r2SCAN+rVV10 gives a free-standing (101) film of 12 cation layers cut from polar orthorhombic (Pca21) HfO2 (polar axis c, with 3 H2O taken up on each face and 1 × (H⁺ taken off on the positive face and H⁺ added on the negative face) per 36 Å² cell) (remark: not checked against measurements; some molecules are loosely bound and turn easily; sensitive to the arrangement of H; the k-mesh can miss a band edge) an ionization potential E_vac − E_VBM at the positively polarized surface of 6.83 eV, an ionization potential of the negatively polarized surface of 5.64 eV, an EA of the positively polarized surface of 2.21 eV, a depth of the conduction band minimum below the vacuum level of the negative polar face of 1.02 eV and a calculated VBM–CBM gap (counting any surface states) of 4.62 eV.